First-principles data

| crystal | functional | result |
|---|---|---|
| Σ5(310) Mo GB with C_Mo at the compressed site | r²SCAN (our DFT code, on a learned potential's structure, mesh ang: 32) | energy of segregation per defect -2.42 eV |
| a Σ13(510) grain boundary in Cu, second form, with C for its tight atom | PET-MAD (a learned potential) | energy of segregation per defect -0.78 eV; grain boundary energy 0.66 J/m^2; grain boundary expansion 0.372 angstrom |
| Cu Σ5(210) grain boundary with O at interstitial site 1 | r²SCAN (VASP, on a learned potential's structure, cutoff ev: 450, mesh ang: 32) | energy of segregation per defect -1.04 eV |
| C-doped Rh Σ11(332) GB (interstitial site 1) | r²SCAN (our DFT code, on a learned potential's structure, grain ang: 15, mesh ang: 48, relaxed ang: 11) | energy of segregation per defect -0.14 eV |
| a (11-22) grain boundary in Ru with C in hole 2 and C in hole 3 | r²SCAN (VASP, on a learned potential's structure, grain ang: 14, mesh ang: 32, relaxed ang: 10) | energy of segregation per defect -0.96 eV; grain boundary energy -0.5 J/m^2 |
| Σ13(320) boundary in rhodium with sulfur occupying interstice 1 and with silicon and phosphorus replacing the host atoms at the loose and tight sites respectively | PET-MAD (a learned potential) | energy of segregation per defect -1.27 eV; grain boundary energy -0.91 J/m^2; grain boundary expansion 1.72 angstrom |
| a Σ19(116) grain boundary in Mo, second form, with its roomy atom taken out and its tight atom taken out | r2SCAN meta-GGA | energy of segregation per defect -3.08 eV; grain boundary energy 2.168 J/m^2; grain boundary expansion 0.313 angstrom; GB resistance-area product (RA) 0.835 fΩ m² |
| W Σ9(114) grain boundary (structure 2) with substitutional Cl at the loose site | r²SCAN (our DFT code, on a learned potential's structure, grain ang: 15, mesh ang: 32, relaxed ang: 10) | energy of segregation per defect -2.36 eV |
| Σ7 (123) boundary in tungsten with boron occupying interstitial position 2 | r2SCAN meta-GGA | energy of segregation per defect -3.48 eV; grain boundary energy -0.43 J/m^2; grain boundary expansion 0.503 angstrom |
| O-decorated (11-22) grain boundary of Ru (interstitial site no. 3) | r²SCAN (our DFT code, on a learned potential's structure, grain ang: 15, mesh ang: 32, relaxed ang: 10) | energy of segregation per defect -0.2 eV |
| Cl-doped Ir Σ13(320) boundary (dopant on the loose substitutional site) | r²SCAN (our DFT code, on a learned potential's structure, mesh ang: 24) | energy of segregation per defect -3.35 eV |
| cobalt Σ19(331) boundary with N incorporated interstitially at position no. 1 | LDA (VASP, mesh ang: 32) | energy of segregation per defect 0.0100 eV |